DFT results

ZrVW2 in P4/mmm by r²SCAN (remark: without LO-TO splitting) → highest zone-center phonon 291 cm⁻¹
Cl2 I1 Na1 in #15, +2% (001) biaxial strain, out-of-plane dimension fixed by GGA-PBEsol (remark: without LO-TO splitting) → highest zone-center phonon 257 cm⁻¹
Al5 Nb1 in #182 by PET-MAD-S 1.6 (machine-learned potential) (remark: without LO-TO splitting) → highest zone-center phonon 361 cm⁻¹
Au1 Ga1 P1 Pd4 in #123 by PET-OMat-S (machine-learned potential) (remark: without LO-TO splitting) → highest zone-center phonon 326 cm⁻¹
rubidium magnesium chloride (RbMgCl₃) in #221, -1% (110) biaxial strain by WC (remark: without LO-TO splitting) → highest zone-center phonon 308 cm⁻¹
Ga1 Y5 in #123 by SevenNet-0 (machine-learned potential) (remark: without LO-TO splitting) → highest zone-center phonon 120 cm⁻¹
Hg5 S3 Se1 Te1 in #160, fixed Cd₅S₃SeTe cell by MACE-MPA-0 (machine-learned potential) (remark: without LO-TO splitting) → highest zone-center phonon 257 cm⁻¹
Ta4FeCo in I422 by GGA-PBEsol (remark: without LO-TO splitting) → highest zone-center phonon 314 cm⁻¹
Co2 Nb1 Si2 Ta1 in #115, -1.5% (001) biaxial strain by r²SCAN (remark: without LO-TO splitting) → highest zone-center phonon 378 cm⁻¹
C1 Si4 Sn1 in #44, pressure: 4 GPa by DFT-LDA (remark: without LO-TO splitting) → highest zone-center phonon 586 cm⁻¹
Ga1 Rb1 Te2 in #140 by r²SCAN (remark: without LO-TO splitting) → highest zone-center phonon 225 cm⁻¹
Al2 Ga1 N4 Y1 in #25 by GGA-PBEsol (remark: without LO-TO splitting) → highest zone-center phonon 699 cm⁻¹
Ba1 Cd1 In3 in #119, +1% strain applied along the [100] axis by PET-MAD-S 1.6 (machine-learned potential) (remark: without LO-TO splitting) → highest zone-center phonon 158 cm⁻¹
Rh3 V1 in #221, +0.75% strain applied along the [111] axis by HSE (remark: without LO-TO splitting) → highest zone-center phonon 251 cm⁻¹
Sc8Zr2ZnHg in I4/mmm, +2% uniaxial strain along [110] by GGA-PBEsol (remark: without LO-TO splitting) → highest zone-center phonon 222 cm⁻¹
La3In2Ga in P-3m1, +1.5% uniaxial strain along [11-20], other dimensions held by PET-OMAD-S (machine-learned potential) (remark: without LO-TO splitting) → highest zone-center phonon 128 cm⁻¹
C5 Cr1 Si3 Ti1 in #156 by GGA-PBEsol (remark: without LO-TO splitting) → highest zone-center phonon 815 cm⁻¹
Nb2VRh in P4/mmm, +4.5% biaxial strain in the (001) plane, other dimensions held by HSE (remark: without LO-TO splitting) → highest zone-center phonon 262 cm⁻¹
Cd1 Hg1 Te3 Zn1 in #8 by GGA-PBEsol (remark: without LO-TO splitting) → highest zone-center phonon 176 cm⁻¹
F6 Sc1 Tl1 in #148, pressure: 5 GPa by HSE (remark: without LO-TO splitting) → highest zone-center phonon 595 cm⁻¹
Mo5 Ta1 in #65, pressure: 5 GPa by HSE (remark: without LO-TO splitting) → highest zone-center phonon 298 cm⁻¹
AuCu4 in I4/m by HSE (remark: without LO-TO splitting) → highest zone-center phonon 194 cm⁻¹
Au1 In2 Ti1 in #123, -2.4% strain applied along the [001] axis by HSE (remark: without LO-TO splitting) → highest zone-center phonon 235 cm⁻¹
Mo1 Pt1 Rh1 Ta1 in #47 by HSE (remark: without LO-TO splitting) → highest zone-center phonon 226 cm⁻¹